Calculated properties

AlGa4Sb5 (space group Cm), neutral missing gallium atom (site 2 of 4), supercell size: 30 atoms, reference: pure elements
functional: r²SCAN+rVV10
remark: doubtful: it includes the strain energy of another functional's geometry
formation enthalpy: 2.29 eV

KLi2Sb, slab cut parallel to the (010) plane, film thickness ~14 Å, plane indexed on the ordered lattice, Ag replacing the outermost Li atoms
functional: DFT-HSE06
IP: 3.84 eV

AsCoTe (space group P213)
functional: DFT (LDA)
calculated electronic band gap: 0.40 eV

La4Pt (space group I4/m)
functional: DFT-r2SCAN
lattice parameter along the a axis: 9.296 Å
lattice parameter c: 3.794 Å

PdPtSi4 (space group Fdd2)
functional: GAM
remark: doubtful: it relaxed to a cell whose proportions differ from the given one's by over 8%
mean density of states in a window of roughly ±0.4 eV centred on E_F: 0.307 states/eV per atom

BaScV2O8 (space group P-3m1)
functional: BLYP
mean density of states in a window of roughly ±0.4 eV centred on E_F: 0.616 states/eV per atom
spin polarisation in the vicinity of the Fermi level: -33.73 %
maximum local spin moment: 0.149 Bohr magnetons

Pt3Se5Te5V2 (space group Cm)
functional: rVV10
mean density of states in a window of roughly ±0.4 eV centred on E_F: 0.510 states/eV per atom
spin polarisation in the vicinity of the Fermi level: 37.78 %
maximum local spin moment: 1.158 Bohr magnetons

C7Hf2Zr5 (space group R-3m), neutral missing zirconium atom (site 1 of 3), 42 atoms per supercell
functional: DFT-HSE06
mean density of states in a window of roughly ±0.4 eV centred on E_F: 0.221 states/eV per atom